First-principles data

Calculations on a neutral Ti vacancy (site 1 of 2) in NaLaTi2O6 (R3) (40-atom cell) with DFT-r2SCAN yield a net magnetic moment of the simulation cell (spin only) of 4 μB and a maximum site-projected spin moment of 0.797 μB.
Calculations on HgPtCl6 (C2/m, monoclinic) with SCAN+rVV10 yield a formation energy of -0.7 eV atom⁻¹.
Calculations on the (100) surface of Ir2Co (C2/m) (14.0 Å film) with DFT-HSE06 (remark: doubtful: it includes the strain energy of another functional's geometry) yield a surface energy per unit area of 2.8 J/m^2.
Calculations on a neutral vacancy on the Si sublattice in orthorhombic antiperovskite Ba3SiO (40-atom cell, from the pure elements) with BEEF-vdW (remark: doubtful: it includes the strain energy of another functional's geometry) yield a formation enthalpy of 2.2 eV.
With r²SCAN+rVV10, we obtain for the (1 0 0) surface plane of LaZnPO (P4/nmm, tetragonal) (6.0 Å film) a surface energy per unit area of 1.2 J/m^2.
Calculations on Ti3AlN (Cmcm, orthorhombic) with DFT-HSE06 yield a formation energy of -1.1 eV atom⁻¹.
With WC, we obtain for Ba3Mn2WO9 (P-3m1, trigonal) a maximum site-projected spin moment of 3.587 μB.
With DFT-PBEsol, we obtain for ScHfRhZn (P4mm, tetragonal) an elastic stiffness constant C13 of 101.7 GPa, an elastic stiffness constant C33 of 158.4 GPa, an elastic stiffness constant C44 of 61.03 GPa and a polycrystalline Poisson's ratio ν (Hill average) of 0.346.
Calculations on Zn at the Ga position (site 2 of 3) in ScGa3Al3N7 (R3m, rhombohedral) (16.7% Zn) with HISS yield a computed largest eigenvalue gap in the neighborhood of the Fermi level of 1.926 eV, a computed E_gap (HOMO-LUMO) of 0.000 eV, a net magnetic moment of the simulation cell (spin only) of 0.999 μB and a maximum site-projected spin moment of 0.502 μB.
Calculations on the (11-20) surface of Fe3Ga2 (R-3m) (8.1 Å film) with DFT-r2SCAN yield a WF of 4.6 eV.
With DFT-r2SCAN, we obtain for the (0 1 0) surface plane of TlF (Pmmn, orthorhombic) (17.8 Å film) an ionisation energy of 5.5 eV.
Calculations on Mn5Os (P1, triclinic) with DFT-r2SCAN yield a N(E) within ~0.4 eV of EF of 1.238 states/eV per atom.
Calculations on a neutral Ni vacancy in Ti3Ni2Si3 (Cmcm) (48-atom cell) with DFT-r2SCAN (remark: doubtful: the result may have an error that comes from the set-up or the analysis) yield an average displacement of first-nearest-neighbor atoms away from the defect site of -0.154 Å.
With DFT-HSE06, we obtain for a neutral vacancy on the S sublattice (6-fold site) in Sr4GeS5 (I4, tetragonal) (40-atom cell, from the pure elements) a formation enthalpy of 4.2 eV.
With vdW-DF-cx, we obtain for the (10-10) surface plane of Pd6Sn2Si (P-62m, hexagonal) (12.0 Å film) a WF of 4.5 eV.
With DFT-HSE06, we obtain for a (100) film of La2Rh2Pd (about 9 Å thick (on the ordered crystal's own axes), with Lu for the outermost La) a computed bandgap energy of 0.0 eV.
With r²SCAN+D3(BJ)-ATM, we obtain for a neutral vacancy on the Se sublattice in a sheet of In2SeS (32-atom cell) (remark: doubtful) an E_vac − E_CBM of 4.5 eV.
With DFT-HSE06, we obtain for a neutral O interstitial in Zn6S5Se (C222) (24-atom cell) a largest displacement of a host atom of 0.488 Å.
Calculations on a (001) film of MgRuO4 (about 10 Å thick (on the ordered crystal's own axes), with S for the outermost O) with DFT-PBEsol (remark: doubtful: the cells may be in different spin or electronic states, so their differences needn't come from the stated change) yield a N(E) within ~0.2 eV of EF of 0.403 states/eV per atom.
With PBEsol+DMFT, we obtain for Ta3W2Mo (P4/mmm, tetragonal) a maximum PM-phase persistent d-shell moment of 0.074 μB, a highest instantaneous on-site magnetic moment of the d electrons of 1.727 μB and a ratio of the quasiparticle effective mass to the band mass of 1.020.
With EV93, we obtain for the (0 1 0) surface plane of Si2GeSn (Fmm2, orthorhombic) (4.8 Å film, hydrogen-capped) an E_vac − E_CBM of 3.3 eV.
Calculations on a neutral Pd vacancy (next to 7 Ag, 1 Mg and 4 Pd) in MgPd6Ag5 (C2/m) (36-atom cell) with rev-vdW-DF2 yield a N(E) within ~0.4 eV of EF of 0.494 states/eV per atom.
Calculations on the (10-11) surface plane of CsSrBr3 (R-3, rhombohedral) (13.4 Å film) with BLYP yield an E_vac − E_CBM of 1.0 eV.
With r²SCAN+D3(BJ), we obtain for Ru at the Ge position in rutile GeO2 (1 in 8) a net magnetic moment of the simulation cell (spin only) of 2 μB and a maximum site-projected spin moment of 1.241 μB.